Simulation summary

gaseous AlH2(NCO) (name: dihydrido(isocyanato)aluminium) was studied in ωB97M-V without VV10//ωB97X-D3(BJ) (remark: not checked against measurements), where its mean static electronic polarisability equals 7.27 Å^3.

gaseous AlH(NEt2) (name: (diethylamido)hydridoaluminium) was studied in ωB97M-V without VV10//ωB97X-D3(BJ) (remark: not checked against measurements), where its mean static electronic polarisability equals 14.7 Å^3.

Within ωB97M-V without VV10//ωB97X-D3(BJ), gaseous Rh(MeCp)(cod) (name: (1,5-cyclooctadiene)(methylcyclopentadienyl)rhodium) (remark: not checked against measurements) is found to have a mean static electronic polarisability of 27.7 Å^3.

Within ωB97M-V without VV10//ωB97X-D3(BJ), gaseous TaCl4(OAc) (name: (acetato)tetrachlorotantalum) (remark: not checked against measurements) is found to have a mean static electronic polarisability of 19.4 Å^3.